First-principles data

r²SCAN run on NbWPt14 [P4/mmm] finished: unscreened plasma frequency = 4.45 eV, root mean square (RMS) electron velocity on the Fermi surface = 3.84 ×10⁵ m/s, figure of merit ρ0λ = 10.9 ×10⁻¹⁶ Ω m², lowest Drude plasma frequency = 3.06 eV, Drude plasma energy (maximum over directions) = 5.00 eV, ρ × λ (best axis) = 9.13 ×10⁻¹⁶ Ω m²
r²SCAN run on Th2AlSi2 [Immm] finished: unscreened plasma frequency = 4.17 eV, root mean square (RMS) electron velocity on the Fermi surface = 5.34 ×10⁵ m/s, figure of merit ρ0λ = 16.4 ×10⁻¹⁶ Ω m², lowest Drude plasma frequency = 3.70 eV, Drude plasma energy (maximum over directions) = 4.90 eV, ρ × λ (best axis) = 13.5 ×10⁻¹⁶ Ω m²
r²SCAN run on Pt2Cu5Al [Pbam] finished: unscreened plasma frequency = 5.53 eV, root mean square (RMS) electron velocity on the Fermi surface = 7.80 ×10⁵ m/s, figure of merit ρ0λ = 13.5 ×10⁻¹⁶ Ω m², lowest Drude plasma frequency = 5.23 eV, Drude plasma energy (maximum over directions) = 5.99 eV, ρ × λ (best axis) = 11.3 ×10⁻¹⁶ Ω m²
r²SCAN run on monoclinic NiHfScSi2 [#12] finished: unscreened plasma frequency = 3.12 eV, root mean square (RMS) electron velocity on the Fermi surface = 3.82 ×10⁵ m/s, figure of merit ρ0λ = 20.5 ×10⁻¹⁶ Ω m², lowest Drude plasma frequency = 2.90 eV, Drude plasma energy (maximum over directions) = 3.46 eV, ρ × λ (best axis) = 16.4 ×10⁻¹⁶ Ω m²
r²SCAN run on orthorhombic Pt5Mg3 [#55] finished: unscreened plasma frequency = 4.14 eV, root mean square (RMS) electron velocity on the Fermi surface = 4.60 ×10⁵ m/s, figure of merit ρ0λ = 14.6 ×10⁻¹⁶ Ω m², lowest Drude plasma frequency = 3.96 eV, Drude plasma energy (maximum over directions) = 4.39 eV, ρ × λ (best axis) = 12.6 ×10⁻¹⁶ Ω m²
r²SCAN run on monoclinic Al2GaPd8 [#12] finished: unscreened plasma frequency = 5.13 eV, root mean square (RMS) electron velocity on the Fermi surface = 6.53 ×10⁵ m/s, figure of merit ρ0λ = 13.0 ×10⁻¹⁶ Ω m², lowest Drude plasma frequency = 4.85 eV, Drude plasma energy (maximum over directions) = 5.60 eV, ρ × λ (best axis) = 10.9 ×10⁻¹⁶ Ω m²
r²SCAN run on hexagonal ZnCuBa [#187] finished: unscreened plasma frequency = 4.88 eV, root mean square (RMS) electron velocity on the Fermi surface = 6.21 ×10⁵ m/s, figure of merit ρ0λ = 14.1 ×10⁻¹⁶ Ω m², lowest Drude plasma frequency = 4.05 eV, Drude plasma energy (maximum over directions) = 5.24 eV, ρ × λ (best axis) = 13.3 ×10⁻¹⁶ Ω m²
r²SCAN run on trigonal Sc8O2N [#164] finished: unscreened plasma frequency = 1.10 eV, root mean square (RMS) electron velocity on the Fermi surface = 1.49 ×10⁵ m/s, figure of merit ρ0λ = 66.3 ×10⁻¹⁶ Ω m², lowest Drude plasma frequency = 0.86 eV, Drude plasma energy (maximum over directions) = 1.47 eV, ρ × λ (best axis) = 39.1 ×10⁻¹⁶ Ω m²
r²SCAN run on tetragonal Au2AgPd [#123] finished: unscreened plasma frequency = 7.10 eV, root mean square (RMS) electron velocity on the Fermi surface = 11.2 ×10⁵ m/s, figure of merit ρ0λ = 11.1 ×10⁻¹⁶ Ω m², lowest Drude plasma frequency = 6.61 eV, Drude plasma energy (maximum over directions) = 7.34 eV, ρ × λ (best axis) = 10.7 ×10⁻¹⁶ Ω m²
r²SCAN run on tetragonal MnSmSi [#129] finished: unscreened plasma frequency = 0.68 eV, root mean square (RMS) electron velocity on the Fermi surface = 1.32 ×10⁵ m/s, figure of merit ρ0λ = 153 ×10⁻¹⁶ Ω m², lowest Drude plasma frequency = 0.65 eV, Drude plasma energy (maximum over directions) = 0.73 eV, ρ × λ (best axis) = 138 ×10⁻¹⁶ Ω m²
r²SCAN+rVV10 run on monoclinic AuBa5P [#11] finished: unscreened plasma frequency = 0.80 eV, root mean square (RMS) electron velocity on the Fermi surface = 1.84 ×10⁵ m/s, figure of merit ρ0λ = 159 ×10⁻¹⁶ Ω m², lowest Drude plasma frequency = 0.65 eV, Drude plasma energy (maximum over directions) = 0.93 eV, ρ × λ (best axis) = 115 ×10⁻¹⁶ Ω m²
r²SCAN run on trigonal Fe2Si3 [#164] finished: unscreened plasma frequency = 4.83 eV, root mean square (RMS) electron velocity on the Fermi surface = 4.11 ×10⁵ m/s, figure of merit ρ0λ = 9.45 ×10⁻¹⁶ Ω m², lowest Drude plasma frequency = 4.26 eV, Drude plasma energy (maximum over directions) = 5.09 eV, ρ × λ (best axis) = 8.75 ×10⁻¹⁶ Ω m²
r²SCAN run on TiNbAu6 [C2/m] finished: unscreened plasma frequency = 3.46 eV, root mean square (RMS) electron velocity on the Fermi surface = 3.94 ×10⁵ m/s, figure of merit ρ0λ = 17.3 ×10⁻¹⁶ Ω m², lowest Drude plasma frequency = 3.09 eV, Drude plasma energy (maximum over directions) = 3.84 eV, ρ × λ (best axis) = 14.1 ×10⁻¹⁶ Ω m²
r²SCAN run on monoclinic NiCo5 [#8] finished: unscreened plasma frequency = 6.66 eV, root mean square (RMS) electron velocity on the Fermi surface = 4.79 ×10⁵ m/s, figure of merit ρ0λ = 7.38 ×10⁻¹⁶ Ω m², lowest Drude plasma frequency = 6.31 eV, Drude plasma energy (maximum over directions) = 7.10 eV, ρ × λ (best axis) = 6.88 ×10⁻¹⁶ Ω m²
r²SCAN run on Y3Fe2Ge3 [Cmcm] finished: unscreened plasma frequency = 1.80 eV, root mean square (RMS) electron velocity on the Fermi surface = 2.29 ×10⁵ m/s, figure of merit ρ0λ = 37.0 ×10⁻¹⁶ Ω m², lowest Drude plasma frequency = 0.78 eV, Drude plasma energy (maximum over directions) = 2.21 eV, ρ × λ (best axis) = 24.8 ×10⁻¹⁶ Ω m²
r²SCAN run on Y3Al2Ge4 [C2/m] finished: unscreened plasma frequency = 2.75 eV, root mean square (RMS) electron velocity on the Fermi surface = 3.99 ×10⁵ m/s, figure of merit ρ0λ = 29.0 ×10⁻¹⁶ Ω m², lowest Drude plasma frequency = 2.17 eV, Drude plasma energy (maximum over directions) = 3.07 eV, ρ × λ (best axis) = 23.0 ×10⁻¹⁶ Ω m²